| Compound | Space group | Case | Method | Remark | Formation energy [eV per atom] | measured |
|---|---|---|---|---|---|---|
| hexagonal iron(III) phosphide | #194 | - | LDA | - | -0.53 | FeP (Pnma): formation enthalpy -117 kJ/mol (298 K) |
| orthorhombic BiInNi₆ | #25 | - | GGA-PBE | - | 0.02 | - |
| monoclinic ordered AlP₀.₂₅As₀.₅Sb₀.₂₅ | #8 | - | GGA-PBE | - | -0.43 | - |
| monoclinic Zn₂HgCd₃S₆ | #8 | - | SCAN | doubtful: it includes the strain energy of another functional's geometry | -0.71 | - |
| trigonal ZrRu₂N₃ | #164 | - | GGA-PBE | - | 0.11 | - |
| orthorhombic MnHfSi₂ | #31 | - | LDA | doubtful: it includes the strain energy of another functional's geometry | -0.58 | - |
| TaNbV2O10 | Pm | - | r²SCAN | doubtful: it includes the strain energy of another functional's geometry | -2.66 | - |
| trigonal ScGe₂GaTe₅ | #156 | - | r²SCAN | doubtful: it includes the strain energy of another functional's geometry | -0.45 | - |
| trigonal ordered Ga₀.₅Al₀.₅N | #156 | - | GGA-PBEsol | doubtful: it includes the strain energy of another functional's geometry | -0.98 | - |
| tetragonal SiHfCN | #123 | - | GGA-PBE | - | -0.41 | - |
| tetragonal AlRu₂Mn | #139 | - | LDA | doubtful: it includes the strain energy of another functional's geometry | -0.32 | - |
| rhombohedral VNbTa₂C₃ | #160 | - | GGA-PBE | doubtful: it includes the strain energy of another functional's geometry | -0.65 | - |
| tetragonal TaZrSr₂O₆ | #123 | - | SevenNet-0 (machine-learned potential) | - | -3.05 | - |
| ZrSiC2 | P3m1 | P3m1 order with 12% unlike pairs | PET-OMAD-S (machine-learned potential) | - | -0.06 | - |
| monoclinic ordered Cs₀.₅K₀.₅GeBr₃ | #6 | - | r²SCAN | - | -1.31 | - |
| tetragonal SnHfTe₄ | #115 | - | MACE-MPA-0 (machine-learned potential) | doubtful | -0.32 | - |